1. rearranged bare β-Ga$_{2}$O$_{3}$(010) after 2-for-1 replacement of oxygen by fluorine (5.1 O replaced per nm²), simulation cell with a 1.37 nm² cross-section parallel to the surface: HSE06//r2SCAN+rVV10 (remark: a rebuilt layer, which a real surface needn't reach) highest occupied energy level in the top half of the slab with respect to vacuum -9.45 eV, LUMO energy of the top half of the slab with respect to the vacuum level -4.04 eV
2. orthorhombic (oIII, Pca2_1) Hf$_{0.75}$Zr$_{0.25}$O$_{2}$ with 3.12% of its oxygen sites left vacant without charge compensation, stress-free, one Hf$_{24}$Zr$_{8}$O$_{62}$ SQS, monodomain, 1 = long axis, 3 = polarization direction with fluorite as the nonpolar reference: hybrid DFT (HSE06) (remark: not checked against measurements) second-order elastic constant C44 96 GPa, second-order elastic constant C55 88 GPa, second-order elastic constant C66 131 GPa
3. intermetallic YPtIn (P$\bar{6}$2m, no. 189), r2SCAN lattice parameters and atomic positions: r2SCAN + spin-orbit coupling + Boltzmann transport with a constant mean free path (remark: the same calculation in r2SCAN missed its lab check; so anisotropic that a polycrystal's value can lie far from the mean) weak-field ordinary Hall coefficient at 295 K with the magnetic field along the a axis 2.06 ×10⁻¹⁰ m³/C, ordinary Hall coefficient R$_{0}$ in the low-field limit (T = 295 K, H ∥ c, negative for electrons) 10.7 ×10⁻¹⁰ m³/C, ordinary Hall effect (OHE) coefficient averaged over orientations at 295 K (weak field, negative for electrons) 4.94 ×10⁻¹⁰ m³/C
4. gaseous GeCl4, name: germanium tetrachloride: ωB97X-D3(BJ) Ge–Cl distance (center to ligand) 2.108 angstrom, minimum Cl-Ge-Cl angle 109 degrees, widest Cl–Ge–Cl angle 110 degrees
5. amorphous Al2O3 with 7.2 OH per nm², reaction O-H* + SiMe2(C2H4CF3)(NMe2) → O-SiMe2(C2H4CF3)* + HNMe2 (SiMe2(C2H4CF3)(NMe2) = (dimethylamino)dimethyl(3,3,3-trifluoropropyl)silane), 1.11 nm² cell, gas at 10 Pa: transition-state theory on rev-vdW-DF2//r2SCAN+rVV10 (remark: this method missed its lab check on sticking probabilities; a higher saddle may lie on the way; one patch of a glass that a learned potential made; the saddle covers only part of the step; the slab has a lower form) log10 of the net rate per site in s⁻¹ at 150 °C, ignoring competing reactions -1.7, log10 of the net rate per site in s⁻¹ at 250 °C, ignoring competing reactions -2.5, log10 of the net rate per site in s⁻¹ at 350 °C, ignoring competing reactions -3.0, log10 of the net rate per site in s⁻¹ at 450 °C, ignoring competing reactions -3.3
6. zirconium oxide (Zr$_{3}$O) (R$\bar{3}$c, no. 167): rev-vdW-DF2 d$_{min}$(O-Zr) 2.263 angstrom, closest Zr–Zr separation 3.186 angstrom
7. O at an interstitial site in amorphous In-Ga-Zn oxide (In:Ga:Zn = 1:1:2 at. ratio), site that forms a peroxide in charge state 0, with one O bonded to Zn at 1.96 Å and In at 2.16 Å and the other to Zn at 2.00 and 2.25 Å: HSE06 (relaxed in HSE06) (remark: a learned potential made the glass; not checked against measurements, and a related check on crystals missed; the RPA puts such levels lower in energy; one site in one model) charge-state transition level (0/2−) under the CBM 0.85 eV
8. the gas-phase dissociative ionization e⁻ + HSO2 → SO2 + H⁺ + 2 e⁻: PBE0-D3(BJ)//ωB97X-D3(BJ) (remark: not checked against measurements) 0 K thermochemical limit for the reaction 14.58 eV
9. gas-phase dissociation SiHMe → SiH + CH3: r2SCAN-D4//ωB97X-D3(BJ) (remark: not checked against measurements) bond dissociation energy D_0 2.90 eV
10. a-InGaZnO (In:Ga:Zn = 1:3:6), Zn atom (bonded to 4 O; 3.75 Å from the defect) at an O vacancy holding one H (charge +1; as H on metal; the missing O was bonded to 2 Ga and 2 Zn; nearest metals Ga at 1.9 Å, Zn at 2.1 Å, Zn at 2.5 Å, Ga at 3.0 Å and Zn at 3.1 Å): DFT (r2SCAN) (remark: such values missed their lab check; a learned potential made the glass) nuclear quadrupole coupling constant C_Q of ⁶⁷Zn 25.7 MHz, electric field gradient asymmetry parameter 0.52
11. a-InGaZnO$_{4}$ (cooling rate 270 K/ps), O atom (bonded to 3 In and 1 Ga; 3.98 Å from the defect) at an O vacancy (charge +2; the missing O was bonded to 2 In and 2 Zn; nearest metals In at 2.2 Å, In at 2.4 Å, Zn at 2.7 Å, Zn at 2.9 Å and Zn at 3.1 Å): HSE06 on r2SCAN geometries (remark: such values missed their lab check; a learned potential made the glass) C_Q(¹⁷O) 2.58 MHz
12. the aqueous cleavage of the Sn-O bond of Sn(OH)3-OSi(OH)3 (a cluster model of a silicate of Sn) by OH⁻, 3 further explicit waters, etchant at 1 mol/L, hydrolysis: ωB97M-V/C-PCM//B3LYP-D4 (remark: this method missed its lab check; the change with temperature is unreliable; rough, as its top isn't a saddle; the metal has fewer neighbors than in many solids, so may react far more easily than its film; the metal may hold too few waters; ωB97M-V's barriers on metals are below measured ones; forms with a further bridge, which can be much lower, were left out) per-bond log10 TST rate (rate in s⁻¹) for 1 M etchant at T = 80 °C 7.1
13. monoclinic HfO2 (P21/c), interstitial Ni, charge -1, spin 1/2, about C1 symmetry, nucleus: Hf with 7 O at 2.06 to 2.32 Å and 1 Ni at 2.56 Å, 2.56 Å from the atom with the most spin: r2SCAN on HSE06 geometries (remark: this charge is never the stable one) net unpaired spin inside the atomic Voronoi polyhedron 0.108 electrons
14. atomic nitrogen adsorbed as a layer on Si-terminated Mo$_{5}$Si$_{3}$(110), 1.01 nm² of surface per periodic cell: rev-vdW-DF2 (remark: not checked against measurements) adlayer formation energy per adsorbate at 1.0/nm², with gas-phase N$_{2}$ as the reference state -0.98 eV
15. amorphous In-Ga-Zn oxide (In:Ga:Zn = 3:2:1), O atom (neighbours In at 2.06 Å (which has 6 O), In at 2.07 Å (4 O), In at 2.21 Å (6 O); 3.05 Å from the defect) at an O vacancy holding one H (charge 0; as H on metal; the missing O was bonded to 2 In, 1 Ga and 1 Zn; nearest metals Ga at 1.9 Å, In at 2.4 Å, Zn at 2.5 Å, In at 2.6 Å and In at 3.6 Å): HSE06 on r2SCAN geometries (remark: not checked against measurements; a learned potential made the glass; it may ionize in a larger cell; this form is never the stable one in HSE06) ¹⁷O Fermi contact term -45.9 MHz, smallest-magnitude principal component of the oxygen-17 hyperfine interaction -30.5 MHz, principal ¹⁷O HFCC (middle in magnitude) -30.9 MHz, largest-magnitude ¹⁷O A-tensor principal component -76.1 MHz
16. cubic BAs (F-43m), Sn on As's site, charge -1, no free-carrier scattering, 1e20 defects/cm³: r2SCAN + T-matrix and Boltzmann transport (remark: this method missed its lab check on dopants that give free carriers) lattice thermal conductivity at 300 K with defect scattering from the mass difference only 234 W/mK, phonon thermal conductivity at 300 K with defect-induced force-constant changes but no mass difference 452 W/mK